Simulation summary

PBE0-D3(BJ) on r²SCAN+rVV10 geometries run on hydrogen-free a-SiOC containing 9 at.% carbon (Si42C10O64 cell), reaction Si-O + CH3OH → Si-OCH3 + H-O of one molecule with one Si-O bond, scission of a representative 1.66 Å bond, with 3 O and 1 C around the attacked silicon and 2 Si subtending 129° at the leaving oxygen (remark: the same calculation in r2SCAN+rVV10 missed its lab check on reaction energies; the glass is a bond-switching model) finished: reaction energy relative to the gas-phase molecule and the pristine glass (negative = exothermic) = 0.67 eV
RPBE//rev-vdW-DF2 run on reaction Zr(CH3O)* → Zr* + CH3O* on Si-terminated ZrSi2(021) (axes c < a < b) (remark: this method puts whole depositions too far uphill) finished: reaction energy E_rxn, non-interacting separate adsorbates = 0.79 eV
optB88-vdW//rev-vdW-DF2 run on the reaction HCOOH* → HCO* + OH* on Ru(10-15) precovered with 8.9 O per nm², 1.35 nm² cell (remark: not checked against measurements; the layer rearranges into a higher form than its reference, and a lower one may exist; the search may have missed a lower arrangement of the layer) finished: reaction energy E_rxn, non-interacting separate adsorbates = 0.24 eV
r²SCAN+rVV10//rev-vdW-DF2 run on surface step CpAlH2(a) → CpAlH(a) + H(a) on a RuAl(110) slab terminated by both Al and Ru (remark: this method puts whole depositions too far uphill; an adsorbate's ring lies on the surface, and has nearly left its metal; the slab's lower magnetic state isn't used) finished: reaction energy E_rxn, non-interacting separate adsorbates = 0.08 eV
RPBE//rev-vdW-DF2 run on reaction SiH2I2* → SiH2I* + I* on Ni-terminated δ-Ni2Si(100) (axes b < a < c) precovered with 2.9 PF3 per nm², cell cross-section 1.05 nm^2 (remark: not checked against measurements; the layer rearranges into a higher form than its reference, and a lower one may exist; a pose with a barely broken bond is lower; an adsorbate has partly split; an adsorbed state may be short-lived; it may split as it lands) finished: reaction energy E_rxn, non-interacting separate adsorbates = -0.88 eV
r²SCAN+rVV10//rev-vdW-DF2 run on reaction Ir(EtCp)(cod)* + O* → Ir(EtCp)* + cyclo[CH(O)CH2CH2CHCHCH2CH2CH]* on Ir(100), cod: 1,5-cyclooctadiene (remark: this method puts whole depositions too far uphill) finished: reaction energy E_rxn, non-interacting separate adsorbates = -3.43 eV
HSE06-D3(BJ)//r²SCAN+rVV10 run on GaSb (110) surface, otherwise clean, reaction SiH3* → SiH2* + H* (decomposition of an adsorbed fragment; the group's H moves to a surface Ga atom that is two bonds from its site, and its Si atom bonds to a surface Sb atom that is bonded to its site) at two bonded surface atoms (Ga-SiH3 and Sb-H), periodic surface cell, 1.58 nm² (remark: not checked against measurements) finished: reaction energy ΔE = 0.74 eV, ΔEr to the product at the lowest-energy site found = 0.67 eV
RPBE//rev-vdW-DF2 run on surface reaction cyclo[CH(SiI2)CHCHCHCH]* → cyclo[CH(SiI)CHCHCHCH]* + I* over the Si-terminated (210) facet of HfSi (axes b < c < a) (remark: not checked against measurements) finished: reaction energy E_rxn, non-interacting separate adsorbates = -0.38 eV
RPBE//rev-vdW-DF2 run on the reaction CH2CHCC* → CHCHCC* + H* on Si/Ti-terminated C54-TiSi2(131) (axes a < b < c) (remark: not checked against measurements) finished: reaction energy E_rxn, non-interacting separate adsorbates = 0.31 eV
r²SCAN+rVV10 run on amorphous Si3N4 with 4.3 F and 4.3 NH per nm², etch step (*N)SiF3 + Cl(g) → *N• + SiClF3(g) (Cl• breaking the last Si-N back bond, from the Si side; once the site has reacted with 2 HF), Si site with initial d(Si–F) = 1.57, 1.58, 1.58 Å and d(Si–N) = 1.67 Å, 1.16 nm² supercell (remark: not checked against measurements; its edge-sharing tetrahedra may be unusually reactive; one patch of a glass that a learned potential made; one site of one small amorphous model; the product is barely a minimum; the surface is metastable, as it has a lower form; without the halogen atom's spin-orbit coupling) finished: E(adsorbed products) − E(separated reactants) = -0.14 eV
r²SCAN+rVV10 run on Re(0001) with 3.8×10¹⁴ cm⁻² O adsorbed on the terrace, etch step *ReO2 + *O → ReO3(g) (the Re is an adatom, and takes O from the terrace), 1.05 nm^2 surface supercell (remark: not checked against measurements) finished: surface reaction energy before product desorption = 0.74 eV, reaction energy, final state the adsorbed product in its most stable form found = 0.50 eV
rev-vdW-DF2 run on the reaction cyclo[CH2CH2CHCHCH]* → CpH* + H* on Mo/Si-terminated tetragonal MoSi2(110) (remark: not checked against measurements) finished: reaction energy E_rxn, non-interacting separate adsorbates = -0.03 eV
optB88-vdW//rev-vdW-DF2 run on H transfer from adsorbed cyclo[CH2CH2CH2CHCHCH] to the Pt(111) surface to form adsorbed chd, chd: 1,3-cyclohexadiene (remark: not checked against measurements) finished: reaction energy E_rxn, non-interacting separate adsorbates = -0.03 eV
HSE06-D3(BJ)//r²SCAN+rVV10 with a ωB97M-V cluster correction run on amorphous SiO2 with 4.1 OH per nm², reaction O-H* + O-Al(OH)2* → (O)2Al(OH)* + H2O (condensation; following O-H* + AlMe3 → O-AlMe2* + CH4 and then O-AlMe2* + H2O → O-AlMe(OH)* + CH4 and then O-AlMe(OH)* + H2O → O-Al(OH)2* + CH4; the grafted Al is bonded to one O and one OH of the surface), 1.45 nm² cell (remark: not checked against measurements; one patch of a glass that a learned potential made) finished: E(separated products) − E(initial state) = 1.53 eV, reaction energy with the products still adsorbed = 0.03 eV, desorption energy E_des of the gaseous product = 1.50 eV
optB88-vdW//rev-vdW-DF2 run on the reaction Zr(CH3CH(CH2)CH3)Cp2Cl* → Zr(CH3C(CH2)CH3)Cp2Cl* + H* on Al-terminated D023-ZrAl3(110) (remark: this method puts whole depositions too far uphill) finished: reaction energy E_rxn, non-interacting separate adsorbates = 0.04 eV
rev-vdW-DF2 run on the reaction HfH(NH2)CpCl2* → HfH(NH2)CpCl* + Cl* on Hf/N-terminated HfN(100) (remark: this method puts whole depositions too far uphill) finished: reaction energy E_rxn, non-interacting separate adsorbates = -0.34 eV
optB88-vdW//rev-vdW-DF2 run on the reaction Si3H8* → SiH3SiH2* + SiH3* on Si-terminated TaSi2(10-12) precovered with 3.9 N(CH3)2 per nm², 1.53 nm² cell (remark: not checked against measurements; an adsorbed state may be short-lived; it may split as it lands; the surface itself rearranges; the layer rearranges into a higher form than its reference, and a lower one may exist) finished: reaction energy E_rxn, non-interacting separate adsorbates = -0.56 eV
RPBE//r²SCAN+rVV10 run on hydroxylated α-Al2O3(0001), with 15.3 bridging OH per nm², reaction O-H* + Co(iPr-amd)2 → O-Co(iPr-amd)* + HiPr-amd (first ligand exchange; iPr-amd = N,N'-diisopropylacetamidinato), 1.37 nm² cell (remark: not checked against measurements) finished: reaction energy after desorption of the gaseous product, relative to the separated reactants = 0.88 eV, energy change from the separated reactants to the separated products, at the energetically preferred site found = 0.76 eV, reaction energy excluding product desorption (separated reactants to adsorbed products) = 2.61 eV, E_des of the gaseous product = -1.73 eV
r²SCAN+rVV10//rev-vdW-DF2 run on Al(C2H5)F2* → Al(C2H5)F* + F* on the Al-terminated NiAl(100) surface (remark: this method puts whole depositions too far uphill) finished: reaction energy E_rxn, non-interacting separate adsorbates = 0.17 eV
rev-vdW-DF2 run on the reaction COOH* → CO* + OH* on Rh(100) (remark: not checked against measurements) finished: reaction energy E_rxn, non-interacting separate adsorbates = -0.60 eV
rev-vdW-DF2//r²SCAN+rVV10 run on MgF2(110), ligand transfer F* + SiCl4 → Cl* + SiFCl3, which hands Cl to a top Mg atom (originally bonded to 5 F), 1.58 nm² cell (remark: not checked against measurements; the ligand ends on another atom) finished: E(separated products) − E(most strongly bound state found) = 0.76 eV
r²SCAN+rVV10 run on hydrogen-terminated 4H-SiC(000-1) with one C-H bond per top-layer C atom, etch step (*Si)CH3 → *SiH + CH2(g) (CH2 leaving; once the site has reacted with 2 H2), supercell cross-section 0.98 nm² (remark: this method missed its lab check on desorption; may include the relief of strain in an etched pit; on the hexagonally stacked one of this polytype's two terraces) finished: net energy change of the reaction ending in isolated products = 4.41 eV
RPBE//rev-vdW-DF2 run on reaction Co(tmeda)Cl* + Al(C2H5)3Cl* → Co(tmeda)(C2H5)Cl* + Al(C2H5)2Cl* on Al/Co-terminated CoAl(110), tmeda: tetramethylethylenediamine (remark: this method puts whole depositions too far uphill; the program warned about an electronic state) finished: reaction energy E_rxn, non-interacting separate adsorbates = 0.16 eV
PBE0-D3(BJ) on r²SCAN+rVV10 geometries run on a-Hf2Si2O5N2, reaction Hf-N + HCl → Hf-Cl + H-N of one molecule with one Hf-N bond, single bond of length 2.12 Å chosen for a low saddle-point energy, nearest neighbours 3 O and 2 N for the attacked Hf, 1 Si and 2 Hf for the leaving N, angles to the bond at the latter 99° and 135° (remark: the same calculation in r2SCAN+rVV10 missed its lab check on reaction energies; a learned potential made the glass; the search is unsure in glasses with a metal; the attacked bond doesn't fully break) finished: reaction energy relative to the gas-phase molecule and the pristine glass (negative = exothermic) = -0.03 eV
rev-vdW-DF2 run on reaction MoO(acac)2(OH)* → MoO2(acac)2* + H* on Mo(111), acac: acetylacetonate (remark: this method puts whole depositions too far uphill; close to its periodic image, so may depend on the cell's size) finished: reaction energy E_rxn, non-interacting separate adsorbates = 0.38 eV
r²SCAN on r²SCAN+rVV10 geometries run on a-GeSe, reaction Ge-Ge + H2 → Ge-H + H-Ge of one molecule with one Ge-Ge bond, scission of a representative 2.55 Å Ge–Ge bond, attacked end attached to 2 Se and 2 Ge, leaving end to 3 Se and 1 Ge at 105°, 115° and 132° relative to the scissile bond (remark: the same calculation in r2SCAN+rVV10 missed its lab check on reaction energies; a learned potential made the glass; includes a lasting rearrangement of the glass) finished: reaction energy relative to the gas-phase molecule and the pristine glass (negative = exothermic) = 0.57 eV
optB88-vdW//rev-vdW-DF2 run on reaction Al(acac)Cl2* → Al(acac)Cl* + Cl* on Al/Cu-terminated θ-CuAl2(101), acac: acetylacetonate (remark: this method puts whole depositions too far uphill) finished: reaction energy E_rxn, non-interacting separate adsorbates = -0.43 eV
RPBE//rev-vdW-DF2 run on the reaction Ti(CH3)Cl3* + AlI2* → Ti(CH3)Cl2* + AlClI2* on Al-terminated Al3Ti(110) (remark: this method puts whole depositions too far uphill) finished: reaction energy E_rxn, non-interacting separate adsorbates = 0.21 eV
rev-vdW-DF2 run on cyclo[CH2CH2CH2CH2CH2]* + * → cyclo[CH2CH2CH2CH2CH]* + H* on CoSi2(110) (Co/Si-terminated) (remark: not checked against measurements) finished: reaction energy E_rxn, non-interacting separate adsorbates = 0.09 eV
rev-vdW-DF2 run on the reaction Ni(Cp)* → Ni* + (Cp)* on Al-terminated Ni2Al3(10-11) (remark: this method puts whole depositions too far uphill) finished: reaction energy E_rxn, non-interacting separate adsorbates = 0.71 eV
rev-vdW-DF2 on r²SCAN+rVV10 geometries run on a-Ta3N5, reaction Ta-N + H2 → Ta-H + H-N of one molecule with one Ta-N bond, one representative bond of length 2.15 Å between the attacked Ta (bound to 6 N) and the departing N (bound to 4 Ta, at 77°, 103° and 163° to the bond) (remark: the same calculation in r2SCAN+rVV10 missed its lab check on reaction energies; a learned potential made the glass; the search is unsure in glasses with a metal; the attacked bond doesn't fully break) finished: reaction energy relative to the gas-phase molecule and the pristine glass (negative = exothermic) = 0.77 eV
PBE0-D3(BJ) on r²SCAN+rVV10 geometries run on a-MgAl2O4, reaction Mg-O + HF → Mg-F + H-O of one molecule with one Mg-O bond, at one typical 2.09 Å bond of the attacked MgO4 unit, leaving-group O attached to 2 Al and 2 Mg, its other bonds at 84°, 102° and 129° to this one (remark: the same calculation in r2SCAN+rVV10 missed its lab check on reaction energies; a learned potential made the glass; other bonds change too; the search is unsure in glasses with a metal; the molecule falls apart with no barrier) finished: reaction energy relative to the gas-phase molecule and the pristine glass (negative = exothermic) = -0.83 eV